Computed values

At the r²SCAN level, Sr₂Zn₃Al₄Sn (space group P4̄m2) shows a nearest neighbours (Zn–Al) of 2.54 Å, a nearest neighbours (Al–Sn) of 2.75 Å and a nearest neighbours (Sr–Zn) of 3.33 Å. According to r²SCAN+rVV10, ordered SnTe₀.₅Se₀.₅ (space group R3m) has a wavelength (dip in reflectance) of 500 nm and a reflectance (dip in reflectance) of 47 %. At the r²SCAN level, Au₄In₃Sn (space group Pmm2) shows an electrons per atom (filled shells, Sn 5s) of 1.7, a band centre from the Fermi level (filled shells, Sn 5s) of -6.97 eV, an electrons per atom (filled shells, Sn 5p) of 2.5 and a band centre from the Fermi level (filled shells, Sn 5p) of -3.78 eV. According to r²SCAN shifted to the HSE06 gap with spin–orbit coupling, Ba₂PbUS₆ (space group C2/m) has a calculated onset above band gap of 0.35 eV, an onset of direct absorption at 10 per μm of 2.18 eV, a direct absorption at 589 nm of 5.9 per μm and an efficiency of an ideal solar cell 0.5 μm thick by direct absorption of 21.9 %.